Calculated properties

Mg5ZnO6 (Cmmm, no. 65), neutral V_O center (site 3 of 4), supercell of 24 atoms
functional: DFT (PBEsol)
mean outward shift of the defect site's first shell of neighbours: -0.033 Å
largest shift of a host atom: 0.262 Å